Computed values

Crystal; Symmetry; Case; Functional; Remark; Result
NiAs-type ScTe; P63/mmc; -; WC; doubtful; mean Fermi velocity 2.838 10⁵ m/s
Ir3Au; Cmmm; on the lattice of Pt3Au; hybrid DFT (HSE06); doubtful; mean Fermi velocity 4.199 10⁵ m/s
ZnGe; Cmc2_1; -; DFT-LDA; -; mean Fermi velocity 8.764 10⁵ m/s
LaZrCo2; P4/mmm; -; DFT (r2SCAN); doubtful; mean Fermi velocity 2.521 10⁵ m/s
AuSnBi; F-43m; -; PBEsol+SOC; -; mean Fermi velocity 6.534 10⁵ m/s
PtCoO2; R-3m; -1.2% isotropic strain within the (0001) plane; vdW-DF-cx; -; "mean Fermi velocity 4.996 10⁵ m/s; energy relative to the unstrained cell 4.594 meV/atom; mean in-plane stress, positive in tension -5.786 GPa"
hcp aluminum; -; [0001] axis strained uniaxially by +0.8%; GW (G0W0 from PBEsol); -; mean Fermi velocity 14.73 10⁵ m/s
MgCdZn2; Cmmm; -; DFT (r2SCAN); doubtful; mean Fermi velocity 11.73 10⁵ m/s